Calculated properties

Crystal  Symmetry  Functional  Formation enthalpy [eV atom⁻¹]
monoclinic Sc2HCl3  C2/m, no. 12  r2SCAN+rVV10  -1.9